At the LAK with a full core hole on r2SCAN geometries level, an O atom (neighbours Ga at 1.89 Å (which has 4 O), In at 2.08 Å (4 O), In at 2.18 Å (5 O); 2.12 Å from the defect) at an O vacancy (charge +2; the missing O was bonded to 2 In and 1 Ga; nearest metals In at 2.2 Å, In at 2.4 Å, Ga at 2.8 Å, Ga at 3.1 Å and Ga at 3.4 Å) in In-Ga-O in the amorphous phase (In:Ga at. ratio 1:1) (1 eV broadening, energy scale calibrated to ZnO's measured peak) (remark: such values missed their lab check; a learned potential made the glass; includes a lasting rearrangement of the glass) shows an onset energy of the oxygen K-edge NEXAFS spectrum at the 0.25 Mb level of 531.39 eV, an intensity-weighted mean energy of the O K-edge absorption (528–548 eV) of 538.34 eV, a photon energy of the 1st of 4 absorption maxima at the oxygen K edge of 532.9 eV, an O K-edge absorption peak energy (2nd of 4 peaks) of 537.7 eV, an energy position of peak 3 of 4 in the O K-edge absorption spectrum of 540.4 eV and a position of the 4th of 4 absorption peaks at the O K edge of 544.5 eV.
According to r2SCAN (VASP), Sn_Si at a triple Shockley stacking fault (3SSF) of type (5,3) on (0001) in SiC (P63mc, #186) (4H polytype, Zhdanov numbers counted towards the Si face, charge 0, relative to its hexagonal site in the bulk) (remark: not checked against measurements) has a site energy at 0.9 Å from the fault center toward the anion face (cubic stacking) of 0.045 eV, a relative energy of the site with local hexagonal stacking 1.6 Å from the fault midplane on the cation-face side of -0.002 eV, a site energy at 3.5 Å from the fault center toward the anion face (cubic stacking) of 0.042 eV, a site energy at 4.1 Å from the fault center toward the cation face (cubic stacking) of 0.040 eV and a site energy at 13.5 Å from the fault center toward the anion face (cubic stacking) of 0.043 eV.
According to transition-state theory on HSE06//r2SCAN+rVV10 with r2SCAN+rVV10's prefactor, an isolated V adatom on single-layer MoS2 (remark: the same calculation in r2SCAN+rVV10 missed its lab check on barriers) has a k_hop per path along the easiest direction (T = 25 °C) of 3400 s⁻¹, a k_hop per path along the easiest direction (T = 100 °C) of 260000 s⁻¹, a k_hop per path along the easiest direction (T = 250 °C) of 3.7e+07 s⁻¹ and a k_hop per path along the easiest direction (T = 400 °C) of 5.7e+08 s⁻¹.
At the PBEsol level, the polar Pca2₁ phase of Hf0.5Zr0.5O2 with 6.25 cat.% La and compensating vacancies on 1.56% of O sites ((111) film at -3% biaxial strain, one quasi-random Hf15Zr15La2O63 cell, single domain, axis 1 the long one and 3 along the polarization as counted from fluorite) (remark: not checked against measurements) shows an effective d33 of a film clamped by its substrate, along the film normal of -8.34 pm/V.
At the transition-state theory on rev-vdW-DF2//r2SCAN+rVV10 level, the reaction O-H* + Hf(NMe2)4 → O-Hf(NMe2)3* + HNMe2 (Hf(NMe2)4 = tetrakis(dimethylamido)hafnium) at a full inhibitor layer of pyrrole (bound by pyrrole + OH* → C4H4N* + H2O; 3.3 per nm²) on amorphous HfO2 film surface with an areal OH density of 6.7/nm² (1.19 nm² cell, gas at 10 Pa) (remark: not checked against measurements; an unconfirmed saddle; one patch of a glass that a learned potential made; with estimated vibrations) shows a log₁₀ of the net reaction rate per surface site (s⁻¹) at 150 °C, side reactions ignored of -11.4, a log₁₀ of the net reaction rate per surface site (s⁻¹) at 250 °C, side reactions ignored of -10.6 and a log₁₀ of the net reaction rate per surface site (s⁻¹) at 350 °C, side reactions ignored of -10.1.
According to r2SCAN+rVV10, the reaction Hf(NMe2)4 → C8H23HfN4* + H* (by C-H scission; Hf(NMe2)4 = tetrakis(dimethylamido)hafnium) at a full inhibitor layer of bis(dimethylamino)dimethylsilane (bound by SiMe2(NMe2)2 → SiC6H17N2* + ½ H2; 2.0 per nm²), less one molecule per cell, on clean (110) surface of molybdenum (1.54 nm² cell) (remark: an unconfirmed saddle; the inhibitors move aside, over an unknown barrier) has a d_TS(C–H), reacting atoms of 1.50 Å, a d_TS(H–Mo), reacting atoms of 1.82 Å and a d_TS(C–Mo), reacting atoms of 2.47 Å.
According to r2SCAN+rVV10, initially bare Si0.5Ge0.5(100), with buckled dimers (p(2×2)), after adsorbing 3.3 HF per nm² (1.23 nm² cell) (remark: one random arrangement of the alloy) has a mean net atomic charge (Bader) of added H with 1 Ge neighbours of -0.28 e and a mean H-Ge bond length for added H bonded to 1 Ge of 1.533 Å.
At the harmonic transition-state theory on RPBE//rev-vdW-DF2 level, COH(ads) → OH(ads) + C(ads) on Si-terminated CoSi2(111) (remark: the surface itself rearranges; a lower minimum than the products' lies just after the saddle) shows a lg(k_rev/s⁻¹) at 300 °C, site-normalised, unit coverages of 3.2.
At the RPBE//r2SCAN+rVV10 level, the etch step F2(g) → F (on a further Si and a further Si) + F (on its neighbour Si), with the surface's Si-Si parted (the first reaction of F2 near the Si-Si dimer bond of (*Si)2(*SiF)SiF) on F-terminated Si(100)-(2×1), one F per dimer atom (1.18 nm² cell) (remark: not checked against measurements) shows an adsorption energy before reaction (negative if bound) of 0.27 eV and a product energy with respect to the separated reactants of -5.65 eV.
According to r2SCAN+rVV10//rev-vdW-DF2, IrH(CO)4(ads) → IrH(CO)3(ads) + CO(ads) on Ir(111) (remark: the same calculation in rev-vdW-DF2 missed its lab check; it probably has a faster way to split; no saddle, as the path falls straight to the products; a reactant or product has no intact minimum) has a peak energy of the proposed reaction pathway with respect to the gaseous reactant of -3.87 eV.
At the HSE06 on r2SCAN geometries level, an O atom (bonded to 3 In at 2.05 to 2.16 Å) in amorphous In-Ga-Zn oxide (In:Ga:Zn = 4:1:1) (defect-free, quenched sample 2) (remark: such values missed their lab check; a learned potential made the glass; the sign means little, as η is near 1) shows a ¹⁷O QCC (C_Q) of -4.49 MHz.
According to one-shot HSE06 on r2SCAN+rVV10 orbitals and geometries, an unsupported 5-cation-layer (111) slab cleaved from ferroelectric o-Hf0.5Zr0.5O2 (Pca21) (polar axis c, Hf and Zr in alternate planes, in-plane lattice relaxed, with areas as cut, with 1 × (OH⁻ added on the positive face and H⁺ added on the negative face) per 45 Å² cell) (remark: not checked against measurements; sensitive to the arrangement of H) has an ionization energy shift with respect to the bare film (referenced to the bulk band edge, average of both faces) of -0.76 eV.
At the PBE0-D3(BJ) level, gaseous Zr(OMe)3(OSiMe3) shows a molecular dipole of 0.81 D, a highest occupied molecular orbital (HOMO) energy of -7.63 eV, a calculated energy difference between the LUMO and the HOMO of 7.28 eV, a ZPE of 627.0 kJ mol⁻¹, a S° at T = 298 K of 649 J/(mol K) and a harmonic vibrational frequency of the most intense IR band of 1213 cm^-1.
At the PBE0-D3(BJ)//ωB97X-D3(BJ) level, the dissociative attachment process e + CCl3Br → Br⁻ + CCl3 in the gas phase (remark: not checked against measurements) shows a thermochemical threshold at 0 K of -1.13 eV.
According to PBE0-D3(BJ)//ωB97X-D3(BJ), the gas-phase dissociation YCl3(OMe2) → YCl3 + Me2O (remark: not checked against measurements) has a BDE at 0 K of 1.37 eV.
At the r2SCAN ΔSCF on r2SCAN+rVV10 geometries level, a C atom (in C4H10Ga; bonded to 2 H, C and Ga; one of 2 alike) of the adsorbed product of the step O-H* + GaEt3 → O-GaEt2* + C2H6 on hydroxylated alpha-phase Al2O3 (0001) with 15.3 × 10¹⁴ bridging OH groups per cm² (coverage 0.73 per nm²) (remark: not checked against measurements; the product may have lower forms) shows a core-level C 1s binding-energy shift (relative to C bonded to 2 H, C and Ga in gaseous GaEt3) of -1.84 eV, an initial-state part of the C 1s shift (relative to C bonded to 2 H, C and Ga in gaseous GaEt3) of -1.00 eV and a final-state (screening) part of the C 1s shift (relative to C bonded to 2 H, C and Ga in gaseous GaEt3) of -0.84 eV.